- VMo2NbSe8 (space group P-6m2), point defect Cl_Se (site 4 of 4), 1/24 substitution: r2SCAN meta-GGA (remark: doubtful: a missing or small moment may come from starting with too little spin, or none) density of states within about 0.4 eV of the Fermi energy 0.257 states/eV per atom, spin polarisation in the vicinity of the Fermi level -1.49 %, total spin moment per cell 3.006 Bohr magnetons
- Sr2RhPtN (space group P4/mmm): HISS density of states within about 0.4 eV of the Fermi energy 0.197 states/eV per atom
- HfFeIrGa (space group F-43m), point defect Os_Ir, 1/8 substitution: GGA-PBEsol density of states within about 0.4 eV of the Fermi energy 0.573 states/eV per atom
- Sr2Pt2SbAs3 (space group Amm2): r2SCAN meta-GGA density of states within about 0.4 eV of the Fermi energy 0.313 states/eV per atom
- HfVZrCrN4 (space group Pmm2): r2SCAN+SOC density of states within about 0.4 eV of the Fermi energy 0.281 states/eV per atom, largest local magnetic moment (spin contribution) 2.826 Bohr magnetons, largest magnitude of the atomic orbital moment μL 0.022 Bohr magnetons
- Mo2Ru3Co3 (space group P-6m2): HSE06 hybrid DFT density of states within about 0.4 eV of the Fermi energy 0.477 states/eV per atom
- TiCr2Mn (space group F-43m), point defect Cr_Ti^{0}, 32 atoms per supercell: HSE06 hybrid DFT density of states within about 0.4 eV of the Fermi energy 0.544 states/eV per atom
- Sr3Rh2Cu (space group R-3c): vdW-DF-cx density of states within about 0.4 eV of the Fermi energy 0.635 states/eV per atom
- URuB4 (space group Cmmm), point defect V_U^{0}, 24 atoms per supercell: GGA-PBEsol density of states within about 0.4 eV of the Fermi energy 0.711 states/eV per atom, spin polarisation in the vicinity of the Fermi level 24.56 %, total spin moment per cell 2.172 Bohr magnetons, largest local magnetic moment (spin contribution) 0.820 Bohr magnetons
- MgScAu2 (space group P63/mmc), point defect V_Mg^{0}, 32 atoms per supercell: r2SCAN+SOC density of states within about 0.4 eV of the Fermi energy 0.533 states/eV per atom
- YZr2Co9 (space group R3m), point defect V_Zr^{0} (16-fold site), 36 atoms per supercell: r2SCAN meta-GGA density of states within about 0.4 eV of the Fermi energy 0.924 states/eV per atom, spin polarisation in the vicinity of the Fermi level -48.69 %, total spin moment per cell 36.56 Bohr magnetons, largest local magnetic moment (spin contribution) 1.799 Bohr magnetons
- Zr6N6Te2S (space group P-31m): r2SCAN meta-GGA density of states within about 0.4 eV of the Fermi energy 0.049 states/eV per atom
- ordered TaW0.5Mo0.5S4 (space group Imm2), point defect P_S (site 3 of 4), 1/16 substitution: HSE06+D3(BJ) density of states within about 0.4 eV of the Fermi energy 0.237 states/eV per atom
- Ir2ZnGa (space group Fm-3m): mBEEF (remark: doubtful) density of states within about 0.4 eV of the Fermi energy 0.316 states/eV per atom
- LaRuGe3 (space group I4mm), point defect Si_Ge (5-fold site), 1/15 substitution: HSE06 hybrid DFT density of states within about 0.4 eV of the Fermi energy 0.300 states/eV per atom
- V12SnGe3 (space group Pmmm), As substituting for Ge (site 2 of 2), 1 in 6: HSE06 hybrid DFT density of states within about 0.4 eV of the Fermi energy 0.796 states/eV per atom
- Y3InO (space group P63/mmc), point defect Se_O, 1/6 substitution: r2SCAN+D3(BJ)-ATM density of states within about 0.4 eV of the Fermi energy 0.805 states/eV per atom
- Hf3Zr3TaN8 (space group R-3m), point defect V_Hf^{0}, 30 atoms per supercell: vdW-DF-cx density of states within about 0.4 eV of the Fermi energy 0.218 states/eV per atom
- Nb2WS5Se (space group Cm): HISS density of states within about 0.4 eV of the Fermi energy 0.454 states/eV per atom
- NiCu7Zn4 (space group P-1), point defect V_Zn^{0} (site 2 of 2), 24 atoms per supercell: r2SCAN+rVV10 density of states within about 0.4 eV of the Fermi energy 0.339 states/eV per atom
- IrSn (space group P-3m1), W substituting for Sn, 1 in 18: GGA-PBEsol density of states within about 0.4 eV of the Fermi energy 0.425 states/eV per atom
- La2Pt2SbP (space group P3m1), neutral Sb-on-P antisite, 24-atom cell: DFT-LDA density of states within about 0.4 eV of the Fermi energy 0.406 states/eV per atom
- Ba2SbTe5 (space group I4mm), point defect As_Sb, 1/4 substitution: r2SCAN meta-GGA density of states within about 0.4 eV of the Fermi energy 0.242 states/eV per atom
- Cu3Au-type VIr3, point defect Nb_V, 1/8 substitution: GGA-PBEsol density of states within about 0.4 eV of the Fermi energy 0.620 states/eV per atom
- Fe5Co (space group P-3m1): PBEsol+SOC (remark: doubtful: the cells may be in different spin or electronic states, so their differences needn't come from the stated change) density of states within about 0.4 eV of the Fermi energy 1.446 states/eV per atom
- Ca4AuAg2 (space group R-3m), point defect Cd_Ag, 1/8 substitution: GGA-PBEsol density of states within about 0.4 eV of the Fermi energy 0.689 states/eV per atom
- MgZr6Bi2 (space group P31m), point defect V_Bi^{0}, 27 atoms per supercell: DFT-LDA density of states within about 0.4 eV of the Fermi energy 1.044 states/eV per atom
- ordered PtSe1.8Te0.2 (space group P3m1): OFR2 density of states within about 0.4 eV of the Fermi energy 0.277 states/eV per atom
- AlNb2C (space group Cm): HSE03 (remark: doubtful: the average over energy may be far from the value at the Fermi level itself, and can even change the other way) density of states within about 0.4 eV of the Fermi energy 0.303 states/eV per atom
- Hf2NiCu3Al2 (space group P3m1), point defect W_Hf (14-fold site), 1/8 substitution: optB88-vdW density of states within about 0.4 eV of the Fermi energy 0.428 states/eV per atom
- Ti6Ni7Al16 (space group Fm-3m), neutral Ni-on-Al antisite (12-fold site), 29-atom cell: GGA-PBEsol density of states within about 0.4 eV of the Fermi energy 0.474 states/eV per atom
- Pt2Cu2Al (space group R-3m), point defect Cu_Al^{0}, 35 atoms per supercell: r2SCAN meta-GGA density of states within about 0.4 eV of the Fermi energy 0.519 states/eV per atom